First-principles data

Sb_W in free-standing monolayer 2H-WS<sub>2</sub>; r²SCAN+rVV10 (remark: not checked against measurements); formation energy when neutral (from solid Sb and bcc W) 5.90 eV
elementary step CH<sub>3</sub>NH* + * → CH<sub>2</sub>NH* + H* on NbSi<sub>2</sub>(10-12) with Si termination; optB88-vdW//rev-vdW-DF2 (remark: the same calculation in rev-vdW-DF2 missed its lab check); activation barrier from the adsorbed reactant 1.45 eV
gas-phase reaction Fe(CO)4(thf) → Fe(CO)4 + THF, thf: tetrahydrofuran; PBE0-D3(BJ) (remark: this method missed its lab check; a ground state's spin is unsure); bond dissociation enthalpy at 298 K 58.5 kJ/mol; reaction entropy at 298 K and 1 bar 188 J/(mol K)
nickel hydride [Fm-3m]; RPBE//rev-vdW-DF2 (remark: not checked against measurements); formation energy 0.04 eV/atom; vs experiment: formation enthalpy = -4.4 kJ/mol
breaking of the Si–Cl bond in SiH<sub>3</sub>-Cl by aqueous OH⁻, with 3 extra water molecules treated explicitly, 1 mol L⁻¹ etchant, direct pathway involving no adduct; B3LYP-D4/C-PCM (remark: this method missed its lab check; rough, as its top isn't a saddle); Gibbs energy rise at 25 °C (between the two points that set ωB97M-V's barrier) 35.4 kJ/mol
diamond cubic silicon, substitutional Se, charge +1, spin 1/2, about Td symmetry, nucleus: Si with 3 Si at 2.34 Å and 1 Se at 2.53 Å, with the most spin, mean of 4 alike; DD-PBE0 on HSE06 geometries (remark: the isotropic part lacks core polarization); isotropic ²⁹Si hyperfine coupling a -18.8 MHz; axial ²⁹Si hyperfine coupling b (A∥ = a + 2b) -12.1 MHz
gaseous IO, name: iodine monoxide; ωB97M-V without VV10//ωB97X-D3(BJ); dipole moment 2.39 D
an O vacancy with added F near the interface of Al2O3 on GaN(0001), 0.8 Å into the amorphous Al2O3 from interface 1, the Ga face, (0001), of GaN against Al2O3; r2SCAN meta-GGA (remark: one site in one model; not checked against measurements); binding energy (positive if bound) relative to a free F atom (charge +1 before and after) 6.76 eV; binding energy (positive if bound) relative to a free F atom (Fermi level at the CBM of GaN) 5.69 eV
low-density non-crystalline InGaZnO<sub>4</sub> (mass density 5.24 g/cm³), Zn atom (bonded to 4 O; 3.34 Å from the defect) at an O vacancy holding one H (charge +1; as H on metal; the missing O was bonded to 2 Ga and 1 Zn; nearest metals Ga at 1.7 Å, Zn at 1.8 Å, Ga at 2.8 Å, Zn at 3.4 Å and Ga at 3.7 Å); r2SCAN meta-GGA (remark: not checked against measurements; a learned potential made the glass; the structure isn't a minimum in HSE06; includes a lasting rearrangement of the glass; without the cell's charged background, about 0.2 eV higher per unit of positive charge; with the core hole its sign may differ); initial-state Zn 1s binding-energy shift (relative to its element's mean in the defect-free film) -0.11 eV; initial-state Zn 1s binding-energy shift (relative to the same atom without the defect) -0.15 eV
rutile tin dioxide, Ag dopant on a Sn site; HSE06 hybrid DFT; distance from the Ag atom to its nearest neighbour, O (charge -2) 2.12 Å; displacement of the Ag atom from the lattice site (charge -2) 0.00 Å
pristine (100) surface of TiN, reaction BuNH2 → C4H10N* + H* (by C-H scission, on the surface's metal atoms; BuNH2 = butylamine), supercell area of 1.16 nm²; rev-vdW-DF2//r²SCAN+rVV10 (remark: r2SCAN+rVV10 missed its lab check on barriers); activation barrier (from the adsorbed state) 1.77 eV; transition-state energy (relative to the separated reactants) 0.59 eV
Ir(CH<sub>2</sub>CHCH) adsorbate on Ir(111); rev-vdW-DF2; net Bader charge on the adsorbate 0.01 e; work function change on adsorption (one adsorbate per 1.03 nm²) -0.86 eV; highest harmonic wavenumber of the adsorbate 3088 cm-1
gaseous RuCp(SiH3)(CO)2⁻, doublet, anion of: dicarbonyl(cyclopentadienyl)(silyl)ruthenium; ωB97X-D3(BJ); zero-point energy 3.393 eV
the reaction Co(Me-amd)2(g) → Co(s) + 2 CH3CN(g) + C2H4(g) + 2 HCN(g) + 3 H2(g), Me-amd: N,N'-dimethylacetamidinate; optB88-vdW//rev-vdW-DF2 (remark: this method missed its lab check, putting depositions too far uphill); electronic reaction energy 4.74 eV; reaction free energy with each gas at 1 bar (200 °C) -0.88 eV; reaction free energy with each gas at 1 bar (300 °C) -1.85 eV; reaction free energy with each gas at 1 bar (400 °C) -2.82 eV
unimolecular decomposition of isolated SiCl⁺ to Si and Cl⁺; ωB97M-V//ωB97X-D3(BJ) (remark: not checked against measurements); dissociation energy at 0 K 10.33 eV
aqueous cleavage of the Si-H bond of Si(SiH3)3-H (a cluster model of silicon) by acid hydrolysis with H3O⁺, with 3 extra water molecules treated explicitly, 1 mol L⁻¹ etchant, direct pathway involving no adduct; B3LYP-D4/C-PCM (remark: this method missed its lab check; probably too high, as the hydronium must stay beside the bond); Gibbs energy rise at 25 °C (between the two points that set ωB97M-V's barrier) 141.8 kJ/mol
a-SiO<sub>2</sub>, reaction Si-O + H2 → Si-H + H-O of one molecule with one Si-O bond, one site chosen for a low-lying TS, d(Si–O) = 1.65 Å, ∠Si–O–Si = 157°, 4 O on the attacked Si, 2 Si on the leaving O; PBE0-D3(BJ) on r²SCAN+rVV10 geometries (remark: a learned potential made the glass); computed gap of the cell at Γ (before the molecule comes) 8.25 eV; computed gap of the cell at Γ (with the molecule beside it, before it reacts) 8.29 eV; computed gap of the cell at Γ (at the transition state) 7.97 eV; computed gap of the cell at Γ (in the product) 8.19 eV
the gas-phase dissociation TiCl2(NMe2) → TiCl2 + NMe2; r²SCAN-D4//ωB97X-D3(BJ) (remark: not checked against measurements); bond dissociation energy at 0 K 3.50 eV
N_O in amorphous In-Ga-Zn-O (In:Ga:Zn = 10:1:1), charge state -1, nitride ion, bond lengths N–Zn 1.98 Å and N–In 2.08, 2.11 and 2.25 Å; r2SCAN meta-GGA (remark: a learned potential made the glass); highest harmonic wavenumber of the defect's atoms, with the host held 633 cm-1; Bader charge of that N -1.50 e
gas-phase reaction GeH3(NEt2) → GeH3 + NEt2; a collision-limit estimate on r²SCAN-D4//PBE0-D3(BJ) (remark: not checked against measurements); log10 of an upper bound on the high-pressure rate constant in s⁻¹ (200 °C) -10.0; log10 of an upper bound on the high-pressure rate constant in s⁻¹ (300 °C) -5.0; log10 of an upper bound on the high-pressure rate constant in s⁻¹ (400 °C) -1.5
gas-phase reaction AlBr3(CO) → AlBr3 + CO; a collision-limit estimate on CCSD(T)//PBE0-D3(BJ) (remark: not checked against measurements); log10 of an upper bound on the high-pressure rate constant in s⁻¹ (200 °C) 12.5
Zn<sub>2</sub>BaSi<sub>2</sub> [I4/mmm], at the r2SCAN equilibrium geometry; HSE06 hybrid DFT; mean Fermi velocity 9.31 ×10⁵ m/s
the gas-phase ion-pair formation e⁻ + TiCl2(NMe2)2 → TiCl(NMe2)2⁺ + Cl⁻ + e⁻; B2GP-PLYP-D3(BJ)//ωB97X-D3(BJ) (remark: not checked against measurements); thermochemical threshold energy at 0 K 7.46 eV
amorphous mixed oxide of indium, gallium and zinc in the atomic proportions 3:1:2, In atom (bonded to 6 O at 2.12 to 2.34 Å), defect-free, melt-quenched sample 4; HSE06 on r²SCAN geometries (remark: such values missed their lab check, which had only other elements; a learned potential made the glass); quadrupole coupling C_Q of ¹¹⁵In -171 MHz